Simulation summary

the (11-2) ZrPbCa2O6 surface [P2_1/c] was studied in r2SCAN, where its surface energy γ equals 1.25 J/m². Within r2SCAN, the (10-11) Ga2Ti3N2 surface [P-3m1] is found to have a surface energy γ of 1.63 J/m². the (011) monoclinic WCaSr2O6 surface was studied in r2SCAN (remark: perhaps lowered by a distortion), where its surface energy γ equals 1.21 J/m². the (11-20) V3SnPb3NaO12 surface [P-3] was studied in r2SCAN, where its surface energy γ equals 0.34 J/m². the (111) Ir16ZnSr7O48 surface [Cm] was studied in r2SCAN (remark: may be polar), where its surface energy γ equals 0.84 J/m². Within r2SCAN+rVV10, the (011) ordered SnSe0.5S0.5 surface [Pmc2_1] is found to have a surface energy γ of 0.38 J/m². the (011) NiCo2W2TaB3 surface [P2_1/c] (nonmagnetic calculation) was studied in r2SCAN, where its surface energy γ equals 3.63 J/m². the (012) Sn2RbCsP2 surface [Pmc2_1] was studied in r2SCAN, where its surface energy γ equals 0.24 J/m². the (0001) SnCaSeS surface [R3m] was studied in r2SCAN+rVV10, where its surface energy γ equals 0.36 J/m². the (101) SnLa3CsTe3 surface [P2_1/m] was studied in r2SCAN, where its surface energy γ equals 0.39 J/m². Within r2SCAN, the (10-1) MgGeV2O8 surface [C2/m] is found to have a surface energy γ of 0.65 J/m². The (1-12) surface of La16TbIr15O48 [P-1] was studied in r2SCAN (remark: may be polar), where its surface energy γ equals 1.52 J/m². Within r2SCAN+rVV10, the (001) PbSbTeSeI surface [Pnma] is found to have a surface energy γ of 0.31 J/m². Within r2SCAN, the (102) Ga4RhSr surface [Pmma] is found to have a surface energy γ of 1.02 J/m². Within PBEsol, the (11-21) ZnNi2Mg3La3 surface [P-62m] (nonmagnetic calculation) is found to have a surface energy γ of 0.96 J/m². Within r2SCAN, the (31-2) surface of Ti2Pd5 [C2/c] is found to have a surface energy γ of 1.82 J/m². the (20-21) WHf2C3 surface [P6_3/mmc] was studied in r2SCAN (remark: perhaps lowered by a distortion), where its surface energy γ equals 2.88 J/m². Within r2SCAN, the (010) Pt3Pd4Ni2 surface [Cmmm] is found to have a surface energy γ of 1.74 J/m². The (01-2) surface of NaLi6Pb8Cl24 [P-1] was studied in r2SCAN (remark: perhaps lowered by a distortion), where its surface energy γ equals 0.19 J/m². Within r2SCAN, the (11-21) surface of MgRh2Ga [P63/mmc] is found to have a surface energy γ of 1.60 J/m². The (110) surface of Lu2Si2O7 [Fd-3m] was studied in r2SCAN, where its surface energy γ equals 1.26 J/m². Within r2SCAN, the (001) Al5Au2Mn9 surface [P4mm] is found to have a surface energy γ of 1.30 J/m². Within r2SCAN, the (101) surface of TiFe5Si2 [P4/mmm] is found to have a surface energy γ of 2.43 J/m². the (101) MgBi2S4 surface [C2/m] was studied in r2SCAN, where its surface energy γ equals 0.42 J/m². The (111) surface of NiIrSi2 [Pmn21] (no spin) was studied in r2SCAN+rVV10, where its surface energy γ equals 2.35 J/m². Within r2SCAN, the (010) Ta4Bi5AgO18 surface [Cm] (remark: perhaps lowered by a distortion) is found to have a surface energy γ of 0.95 J/m². Within r2SCAN, the (0001) Sr2N surface [R-3m] is found to have a surface energy γ of 0.40 J/m². the (10-12) ScBiTeO6 surface [P-31c] was studied in r2SCAN, where its surface energy γ equals 0.81 J/m². the (11-20) Sn3Pt2RhSr3 surface [P-62m] was studied in r2SCAN, where its surface energy γ equals 0.84 J/m². The (10-11) surface of BiPdTe [P63/mmc] was studied in r2SCAN+rVV10 (remark: perhaps lowered by a distortion), where its surface energy γ equals 0.17 J/m². Within r2SCAN, the (311) Al2Ag surface [Fm-3m] is found to have a surface energy γ of 1.13 J/m². Within r2SCAN, the (001) In2Tl2PtPd3Ba2 surface [Pm] is found to have a surface energy γ of 0.76 J/m².